Simulation summary

DD-PBE0 gives O2 as a molecular interstitial in a low-density model of amorphous InGaZnO4 at 5.53 g/cm³ (remark: a learned potential made the glass; not checked against measurements, and a related check on crystals missed) a standard deviation over sites beside voids of the effective correlation energy U of 0.44 eV. HISS predicts that molecular O2 trapped interstitially in an amorphous In/Ga/Zn oxide, In:Ga:Zn = 1:1:2 (remark: a learned potential made the glass; not checked against measurements, and a related check on crystals missed) has a standard deviation over sites beside voids of the effective correlation energy U of 0.55 eV. DFT (r2SCAN) predicts that an interstitial O2 molecule in amorphous In-Ga-Zn oxide (In:Ga:Zn = 1:2:1) (remark: a learned potential made the glass; not checked against measurements, and a related check on crystals missed) has a standard deviation over sites beside voids of the effective correlation energy U of 0.37 eV. HISS gives interstitial molecular O2 in amorphous indium zinc oxide (In:Zn = 1:5) (remark: a learned potential made the glass; not checked against measurements, and a related check on crystals missed; the sites that gave a value needn't be typical) a standard deviation over sites beside voids of the effective correlation energy U of 0.95 eV. DFT (r2SCAN) predicts that interstitial molecular O2 in amorphous indium zinc oxide (In:Zn = 1:3) (remark: a learned potential made the glass; not checked against measurements, and a related check on crystals missed) has a standard deviation over sites beside voids of the effective correlation energy U of 0.38 eV. HSE06 (relaxed in HSE06) gives molecular O2 trapped interstitially in an amorphous In/Ga/Zn oxide, In:Ga:Zn = 1:1:4 (remark: a learned potential made the glass; not checked against measurements, and a related check on crystals missed) a standard deviation over sites beside voids of the effective correlation energy U of 0.29 eV.